According to DFT-HSE06, the (10-10) surface of Ta2Ni3Ge (space group P63/mmc) (8.4 Å film) has a workfunction of 4.4 eV. At the DFT-r2SCAN level, a (11-20)-oriented film of LaYCu2Si2 (thickness t ≈ 8 Å (ordered-cell indices), Ag substitution at the outermost Cu sites) shows a workfunction of 3.5 eV. At the rev-vdW-DF2 level, a (010)-oriented film of La3Bi7 (around 13 Å in thickness) (remark: doubtful) shows a workfunction of 3.7 eV. According to DFT-r2SCAN, a (10-10)-oriented surface of ZrAgAl (space group P-62m, No. 189) (t_film = 11.7 Å) has a workfunction of 3.7 eV. At the DFT (LDA) level, a (0 0 1)-oriented surface of Ag2PO4 (space group Fddd, No. 70) (t_film = 11.8 Å) shows a workfunction of 7.5 eV. According to DFT-HSE06, the (100) surface of SbTeSe (space group C2/m) (12.5 Å film) has a workfunction of 5.6 eV. At the vdW-DF-cx level, a (11-20)-oriented surface of Hf2Te3 (space group R-3, No. 148) (t_film = 10.3 Å) shows a workfunction of 4.5 eV. At the DFT-r2SCAN level, a (10-10)-oriented surface of MnAl6Si2 (space group P-62m, No. 189) (t_film = 5.9 Å) shows a workfunction of 4.1 eV. According to DFT-r2SCAN, a (1 0 0)-oriented surface of ScTa2Ru (space group Immm, No. 71) (t_film = 9.5 Å) has a workfunction of 3.5 eV. At the optB88-vdW level, the (110) surface of V2In (space group I4/mmm) (4.5 Å film) shows a workfunction of 4.7 eV. At the DFT-r2SCAN level, a (0 1 0)-oriented surface of La3Co2Ge4 (space group C2/m, No. 12) (t_film = 4.2 Å) shows a workfunction of 2.9 eV. According to DFT-r2SCAN, a (1 1 0)-oriented surface of ScZrRuGa (space group P4mm, No. 99) (t_film = 9.2 Å) has a workfunction of 4.2 eV. According to SG4, a (1 0 0)-oriented surface of YbAu2Si2 (space group I4/mmm, No. 139) (t_film = 4.3 Å) (remark: doubtful) has a workfunction of 4.2 eV. According to DFT-HSE06, a (1 0 0)-oriented surface of YFePdSi2 (space group I-4m2, No. 119) (t_film = 5.9 Å) (remark: doubtful) has a workfunction of 4.1 eV. At the DFT-HSE06 level, a (110)-oriented film of RhPtPd2Ga2 (thickness t ≈ 7 Å (ordered-cell indices), Sn substitution at the outermost Ga sites) shows a workfunction of 4.6 eV. According to BEEF-vdW, a (0 1 0)-oriented surface of ordered Ta0.5Nb0.5Mo (space group Cmm2, No. 35) (t_film = 9.2 Å) has a workfunction of 4.8 eV. At the DFT-PBEsol level, a (0 0 1)-oriented surface of HoAgTe2 (space group P-42_1m, No. 113) (t_film = 9.3 Å) shows a workfunction of 5.1 eV. According to DFT-PBEsol, a (1 0 0)-oriented surface of SrRuSi3 (space group I4mm, No. 107) (t_film = 4.2 Å) has a workfunction of 3.8 eV. At the rev-vdW-DF2 level, a (1 0 0)-oriented surface of Ga2SbS4 (space group I4/m, No. 87) (t_film = 3.6 Å) shows a workfunction of 6.0 eV. According to DFT-PBEsol, a silicon-on-antimony substitution (6-fold site) in a sheet of Bi2Sb2S3Se3 (substitution level 1/12) (remark: doubtful) has a workfunction of 4.4 eV. At the DFT-PBEsol level, a (1 0 0)-oriented surface of TiNiGe2 (space group P4/nmm, No. 129) (t_film = 7.4 Å) shows a workfunction of 4.4 eV. At the vdW-DF2 level, a (0 0 1)-oriented surface of Ta2Ru (space group I4/mmm, No. 139) (t_film = 9.7 Å) shows a workfunction of 4.5 eV. At the HISS level, a (11-20)-oriented surface of Sc3HfC2S2 (space group P3m1, No. 156) (t_film = 8.5 Å) shows a workfunction of 3.0 eV. At the mTASK level, a (1 1 0)-oriented surface of Sr2Ag (space group C2/m, No. 12) (t_film = 12.0 Å) shows a workfunction of 1.9 eV. According to SCAN+rVV10, a (1 1 0)-oriented surface of Ta5Ru (space group C2/m, No. 12) (t_film = 9.2 Å) has a workfunction of 3.8 eV. At the DFT-PBEsol level, a (10-10)-oriented surface of NiCuSn6 (space group R-3, No. 148) (t_film = 8.9 Å) (remark: doubtful: the cells may differ in a second way, such as a distortion that only some of them made, so their differences needn't come from the stated change) shows a workfunction of 4.1 eV. According to DFT-r2SCAN, a (1 1 0)-oriented surface of MnAuAg (space group I4mm, No. 107) (t_film = 7.1 Å) has a workfunction of 4.4 eV. According to r2SCAN+rVV10, the (001) surface of PtNiZn3 (space group C2/c) (8.6 Å film) has a workfunction of 4.9 eV. According to DFT (LDA), a (001) film of Ir2O2F3 (about 11 Å thick (on the ordered crystal's own axes)) has a workfunction of 6.5 eV. According to DFT-r2SCAN, the (10-10) surface of Sc4Ag2InAl (space group R-3m) (7.0 Å film) has a workfunction of 3.6 eV. At the DFT-PBEsol level, a (0 0 1)-oriented surface of NiVO4 (space group C2/m, No. 12) (t_film = 12.0 Å) (remark: doubtful) shows a workfunction of 6.3 eV. According to BEEF-vdW, a (10-10)-oriented surface of Ta2AlC MAX phase (t_film = 13.3 Å) has a workfunction of 4.4 eV.